With harmonic transition-state theory on optB88-vdW//rev-vdW-DF2, we obtain for NH3* → NH2* + H* on Ru(0001) at an hfac precoverage of 1.3 nm⁻² (1.59 nm² cell, hfac: hexafluoroacetylacetonate) (remark: the same calculation in rev-vdW-DF2 missed its lab check on clean surfaces' barriers; any barrier to entering the layer is left out) a log10 of the reaction probability per collision from the gas (300 °C, if the layer doesn't block it) of -1.1.